DFT results

## intermetallic ZrAg₂ (100) (I4/mmm), film thickness 3.5 Å
GGA-PBEsol results
workfunction: 4.10 eV

## intermetallic V₇Ru (100) (I4/mmm), film thickness 10.5 Å
HSE12 results
density of states within about 0.2 eV of the Fermi energy: 0.685 states/eV per atom

## scandium iron rhodium boride Sc₂FeRh₅B₂ (P4/mbm), Co dopant on a Rh site (Co_Rh) (14-fold site), substitution level 1/20
MACE-MPA-0 (machine-learned potential) results
substitutional energy: 0.82 eV

## intermetallic Nb₁₄ZnSn (P4/mmm), neutral missing Nb atom (v_Nb) (site 3 of 5), vs. pure elements, 32 atoms/cell
PET-OMAD-S (machine-learned potential) results
ΔEf: 1.73 eV

## intermetallic NbIrCu₄ (F-43m), Zn dopant on a Cu site (Zn_Cu), substitution level 1/16
r2SCAN+rVV10 results
density of states within about 0.4 eV of the Fermi energy: 0.365 states/eV per atom

## strontium palladium copper boride SrPd₃CuB (P6/mmm), Ag dopant on a Pd site (Ag_Pd), substitution level 1/18
HSE06 results
remark: doubtful: it includes the strain energy of another functional's geometry
substitutional energy: 1.51 eV

## Mg₄Sn₃Ge₃O₁₆ (P3m1), neutral missing O atom (v_O) (next to 3 Ge and 1 Mg), periodic cell with 26 atoms
r²SCAN results
mean radial displacement of the defect's first coordination shell (positive outward): -0.001 Å
maximum host-atom displacement: 0.600 Å

## tungsten titanium molybdenum carbide WTi₃Mo₂C₆ (C2/m), (100)-oriented surface, film thickness 13.7 Å
optB88-vdW results
remark: doubtful: it includes the strain energy of another functional's geometry
surface energy γ: 3.22 J/m²

## intermetallic SrLa₃Zn₂ (101) (P4/mmm), film thickness 10.9 Å
GGA-PBEsol results
surface energy γ: 0.87 J/m²

## intermetallic Ti₅Rh₄Pt (101) (P4/mmm), film thickness 11.4 Å
GGA-PBEsol results
density of states within about 0.2 eV of the Fermi energy: 1.075 states/eV per atom

## InGa5P2As4 (Pmm2), neutral Ga vacancy (site 4 of 5), 24-atom cell
GGA-PBEsol results
computed widest gap in the density of states around EF: 0.315 eV
computed HOMO-LUMO energy gap ΔEHL: 0.000 eV

## silver cadmium tin sulfide Ag₂CdSnS₄ (Pm), P dopant on a S site (P_S) (site 2 of 4), substitution level 1/16
r2SCAN+rVV10 results
computed HOMO-LUMO energy gap ΔEHL: 0.000 eV

## Nb3Au (P4/mmm)
optB88-vdW results
density of states within about 0.2 eV of the Fermi energy: 0.978 states/eV per atom
Fermi velocity averaged over the Fermi surface: 3.630 10⁵ m/s

## intermetallic U₂Ni₂Sn (100) (P4/mbm), film thickness 10.0 Å
GGA-PBEsol results
workfunction: 3.52 eV

## scandium indium sulfide Sc₃InS₆ (R3), As dopant on a S site (As_S) (site 2 of 2), 4.17% As doping
r²SCAN results
total spin moment per cell: 1 μ_B
highest spin moment of any atom: 0.448 μ_B

## Ga₃TeSeS, two-dimensional (2D) nanosheet
HSE06 results
remark: doubtful
CBM depth below vacuum: 3.37 eV